According to r2SCAN ΔSCF on r2SCAN+rVV10 geometries, a C atom (in C4H12N2Ti; bonded to 3 H and N; one of 4 alike) of the adsorbed product of the step Ti(NMe2)3* → Ti(NMe2)2* + NMe2* (earlier: Ti(NMe2)4 dissociates at its bond to NMe2) on bare W(110) (coverage 0.88 per nm²) (remark: its lab check passed, but had no case like this; the product may have lower forms) has an EB(C 1s) (EF = 0, calibrated to one experimental line) of 285.48 eV.
At the r2SCAN level, an O atom (bonded to 1 In and 3 Zn; 2.73 Å from the defect) at an O vacancy holding two H (charge +2; as one H on metal and a hydroxyl; the missing O was bonded to 1 In and 3 Zn; nearest metals Zn at 1.7 Å, In at 1.9 Å, Zn at 2.2 Å, Zn at 2.7 Å and In at 3.3 Å) in amorphous In-Zn-O with In:Zn = 1:2 (remark: such values missed their lab check; a learned potential made the glass) shows an oxygen-17 quadrupolar coupling C_Q of -3.59 MHz and a quadrupolar asymmetry parameter ηQ of 0.80.
According to PBEsol, a lone Rh adatom on stepped Au(111) at the B step (triangular microfacet) (remark: the same calculation in r2SCAN+rVV10 missed its lab check on barriers; the adatom is metastable, as it's lower once it enters or rearranges the surface; functionals disagree on its spin) has an Ed on the upper terrace (hop mechanism) of 0.139 eV, a step-edge diffusion barrier (hopping along the step's foot) of 0.602 eV, an activation energy for hopping down over the step edge, starting at the upper edge of 0.809 eV, an excess energy of the hop-down transition state over the terrace-hop transition state of 0.513 eV, an exchange barrier for interlayer transport down the step, measured from the upper-edge site of 0.167 eV and a step-edge (Ehrlich–Schwoebel) barrier for interlayer exchange, descent saddle minus terrace saddle of -0.129 eV.
According to ωB97X-D3(BJ), the product complex of the gas-phase ligand exchange Ru(Me-amd)2(CO)2 + AlCl3 → Ru(Me-amd)Cl(CO)2 + Al(Me-amd)Cl2 (singlet; Me-amd: N,N'-dimethylacetamidinate) has a S_rel (298 K, 1 bar, separated reactants as zero) of -226.5 J/(mol K), a N···Al separation in the additional bonding contact between the reactants of 1.98 Å, a N–Al Mayer BO (additional inter-reactant bond) of 0.62 and a Hirshfeld partial charge summed over the first reactant's atoms of 0.53 e.
At the rev-vdW-DF2 level, the reaction 2 Cu(hfac)(vtms)(g) → Cu(s) + Cu(hfac)2(g) + 2 vtms(g) (hfac: hexafluoroacetylacetonate, vtms: vinyltrimethylsilane, SiC5H12) (remark: this method missed its lab check, putting depositions too far uphill) shows a reaction energy without zero-point or thermal corrections of 0.99 eV, a reaction Gibbs energy at 200 °C with all gaseous species at partial pressures of 1 bar of 0.09 eV, a reaction Gibbs energy at 300 °C with all gaseous species at partial pressures of 1 bar of -0.08 eV and a reaction Gibbs energy at 400 °C with all gaseous species at partial pressures of 1 bar of -0.25 eV.
At the harmonic transition-state theory on rev-vdW-DF2 level, the reaction HCOOH* → CHOH* + O* on Rh(111) precovered with 1.3 acac per nm² (1.57 nm² cell, acac: acetylacetonate) (remark: this method missed its lab check on clean surfaces' barriers; the barrier may be too high, as the path starts above the reactants' lowest state; any barrier to entering the layer is left out) shows a log10 of the reactive sticking probability at 300 °C, assuming no blocking by the layer of -6.5.
At the RPBE on r2SCAN geometries level, vacancy-mediated migration of W in SiTi in Pnma, no. 62 (on the Ti site, paired with a V_Ti, axes b < c < a, rich limits from the pure elements or spontaneous vacancy formation, competing phases ignored) (remark: the same calculation in r2SCAN missed its lab check; diffusion in real samples may be far faster) shows an Ea for diffusion, equilibrium cv, Ti-rich of 6.62 eV and an Ea for diffusion, equilibrium cv, Si-rich of 5.15 eV.
At the PBEsol level, strontium and niobium co-doped HfO₂, monoclinic P21/c polymorph, 3.12% and 6.25% of cation sites respectively (fully relaxed Hf₂₉Nb₂SrO₆₄ supercell, one special quasi-random structure) (remark: not checked against measurements) shows a calculated E_gap (counting any defect levels) of 3.04 eV.
According to DD-r2SCAN, a pair made of a C substitutional on Si and a C substitutional on Si in β-N₄Si₃ in P6₃/m, no. 176 (M_tot = 1 μ_B at q = +1, M_tot = 0 μ_B at q = 0, metastable state at q = +1) (remark: the pair isn't bound at some charges; such values missed their lab check) has a free-to-bound emission linewidth at 0 K (electron capture in charge state +1) of 0.66 eV.
At the HSE06 level, a Pb substitutional on Ga in wurtzite GaN in P6₃mc, no. 186 (charge 0, spin 1/2, about C3v symmetry, nucleus: Ga with 4 N at 1.92 to 1.95 Å, 1.92 Å from the atom with the most spin, mean of 3 alike) shows a nuclear quadrupole coupling constant (NQCC) of gallium-69 of -6.89 MHz, an electric field gradient asymmetry parameter of 0.06, a Voronoi spin population of the atom of -0.001 electrons, an integrated s spin density inside the atomic PAW sphere of -0.001 electrons and a p-orbital spin population in the atom's PAW sphere of -0.001 electrons.
According to r2SCAN ΔSCF on r2SCAN+rVV10 geometries, a Ta atom (in C8H24N4Ta; bonded to 4 N, and to 2 O of the surface) of the adsorbed product of the step O-H* + Ta(NMe2)5 → O-Ta(NMe2)4* + HNMe2 on hydroxylated (1̄11) surface of monoclinic HfO₂ with 2.3 terminal and 2.3 bridging OH groups per nm² (θ = 0.76 nm⁻²) (remark: its lab check passed, but had no case like this; its calibration, in a metal, may not carry over; the product may have lower forms; less sure for a transition metal in a compound) has a Ta 4f7/2 binding energy (referenced to the vacuum level of the adsorbate-free surface, calibrated to one measured line) of 30.17 eV.
According to PBEsol on rescaled r2SCAN geometries, Clᵢ diffusion in B₂Ta in P6/mmm, no. 191 (remark: not checked against measurements; the real crystal is probably full of vacancies, unlike this ideal one; the small cell strains the interstitial, raising its energy; the small cell strains the saddle, raising its energy) has an activation energy for migration in the (001) plane neglecting zero-point energy of 0.86 eV and an Em in the (001) plane (incl. r2SCAN ZPE) of 0.84 eV.
At the LAK on r2SCAN geometries level, an O atom (bonded to 2 In, 1 Ga and 1 Zn; 2.95 Å from the defect) at an O vacancy holding one H (charge -1; as H on metal; the missing O was bonded to 1 In, 1 Ga and 2 Zn; nearest metals In at 1.7 Å, Zn at 2.1 Å, Zn at 2.2 Å, Ga at 2.6 Å and Ga at 3.5 Å) in amorphous oxide with a metal composition of In:Ga:Zn = 1:1:2 (remark: such values missed their lab check; a learned potential made the glass; metals trap two of the electrons, and in HSE06 such forms are almost never as stable as charge +1) shows an oxygen-17 quadrupolar coupling C_Q of -3.84 MHz.
At the r2SCAN level, W_Ga-doped α-Ga₂O₃ (R-3c) at 3.12% Ga-site occupancy (1.3×10^21 cm^-3) (periodic array of neutral dopants, at the undoped r2SCAN lattice, a competing form, site symmetry 3) (remark: not checked against measurements) shows an energy difference from the preferred form (site symmetry 3) of 1.63 eV, an average bond length around W of 2.050 Å, a shortest distance from W to an atom in its first coordination shell of 2.016 Å, a longest W nearest-neighbor bond length of 2.084 Å and a W off-center displacement of 0.05 Å.
At the HSE06 on r2SCAN geometries level, Zn₂SnO₄ (P₄₁₂₂) doped to 1.5×10²¹ cm⁻³ with Hf on the Zn sublattice (6.25% of sites) (dopants: neutral and periodic, site neighbors: 6 O, lattice: undoped r2SCAN, site symmetry: 2, SOC: off) (remark: not checked against measurements; another form is close in energy, and other methods may prefer it) shows an EV(doped) − EV(undoped) with the host cores aligned of -0.102 eV, a Bloch character retained by the valence band edge of 83 %, a Hf-projected weight of the valence-band edge of 0.2 %, a ΔE_CBM (doped minus undoped, host cores aligned) of -0.337 eV, a spectral weight PKm(k) of the conduction band edge state of 99 % and a Hf character at the bottom of the conduction band of 1.2 %.
According to r2SCAN+rVV10, MoO₂Cl₂ on clean GaSb(110) (molecular adsorption, coverage 0.63 nm⁻²) has a Bader charge on the adsorbate (net, positive for electron loss) of -0.64 e and a vacuum energy level shift on adsorption of 0.34 eV.